Simulation summary

[rev-vdW-DF2] trigonal As2 Ge2 Te5 (P-3m1), neutral Ge monovacancy, 36-atom supercell: average displacement of first-nearest-neighbor atoms away from the defect site = -0.028 Å, max. displacement of host atoms = 0.364 Å
[GGA-PBE] tetragonal Cu2 F1 N1 (P-4m2), neutral Cu monovacancy, 32-atom supercell: average displacement of first-nearest-neighbor atoms away from the defect site = 0.068 Å, max. displacement of host atoms = 0.293 Å